Calculated properties

We ran r²SCAN on Ba2SrFe2PbO9 (P-3m1, No. 164) and found that its average DOS within approximately ±0.4 eV of the Fermi level is 0.114 states/eV per atom, its spin polarization near EF is 65.16 % and its largest local magnetic moment (spin contribution) is 3.439 μ_B.
We ran WC on Au2Sb(0001) surface (P63/mmc, No. 194) (17.1 Å film) and found that its average DOS within approximately ±0.2 eV of the Fermi level is 0.475 states/eV per atom.
When the point defect V_Zr⁰ in Hf2Zr2C3 (P-1, No. 2) (28-atom cell) is calculated with r²SCAN, the mean radial displacement of the defect's first coordination shell (positive outward) is 0.127 Å and the largest host-atom relaxation distance is 0.159 Å.
We ran SevenNet-l3i5 (machine-learned potential) on the (001) surface of Sr2NF (Fd-3m) (13.2 Å film) and found that its surface energy is 0.41 J/m2.
We ran HSE06 on the point defect O_i⁰ in BaYCuNiO5 (P4mm, No. 99) (36-atom cell) and found that its average DOS within approximately ±0.4 eV of the Fermi level is 0.172 states/eV per atom.
We ran LDA on the point defect Ca_Co in fcc cobalt metal (1 in 27) and found that its average DOS within approximately ±0.4 eV of the Fermi level is 1.220 states/eV per atom, its spin polarization near EF is -48.05 % and its largest local magnetic moment (spin contribution) is 1.583 μ_B.
We ran HISS on CdGa2HfO6(11-20) surface (P-3m1, No. 164) (3.4 Å film) and found that its calculated smallest valence-to-conduction band gap at the same k-point is 4.963 eV.
When NiCuAl3(11-20) surface (R3m, No. 160) (4.2 Å film) is calculated with HISS, the calculated E_gap is 0.00 eV.
When the point defect Ga_Si in silicon dioxide (R-3, No. 148) (16.7% Ga) is calculated with r2SCAN+D3(BJ), the calculated largest Eg near the Fermi energy is 4.927 eV and the calculated highest occupied to lowest unoccupied eigenvalue gap is 0.840 eV. Experimentally, undoped SiO2 (phase not stated) has a band gap of 9.0 eV (indirect).
We ran MACE-MPA-0 (machine-learned potential) on a neutral In vacancy (site 2 of 8) in In8P5As3 (P3m1) (48-atom cell, from the pure elements) and found that its E_f is 2.61 eV.
When the (110) surface of Ti4CuZn (P4/mmm) (8.2 Å film) is calculated with HSE06, the calculated E_gap is 0.00 eV.
When CaZnSi2N4 (I-4, No. 82) is calculated with N12 (remark: doubtful), the directional harmonic mean hole mass ⟨1/mh*⟩⁻¹ is 3.077 m₀.
When Pt3Pd2Ga(010) surface (C2/m, No. 12) (12.5 Å film) is calculated with PBEsol, the average DOS within approximately ±0.2 eV of the Fermi level is 1.165 states/eV per atom.
We ran PBEsol on the point defect Ta_W (site 1 of 2) in W2Ru5Co (Amm2, No. 38) (1 in 8) and found that its energy of substitution is -0.34 eV.
When the (100) surface of BaPtGa (P4/nmm) (11.6 Å film) is calculated with r2SCAN+SOC, the E_vac − EF is 2.72 eV.
When LaScNi2Ga2(10-10) surface (P-3m1, No. 164) (3.7 Å film) is calculated with PBEsol+DMFT, the largest persistent d-electron local moment in the paramagnet is 0.046 μ_B, the maximum instantaneous local moment of a d shell is 0.993 μ_B and the m*/m_band is 1.085.